First-principles data

[DFT-r2SCAN] half-Heusler HfPdSn in F-43m, No. 216: elastic constant (C11) = 205 GPa, elastic constant (C12) = 101 GPa, elastic constant (C44) = 74.9 GPa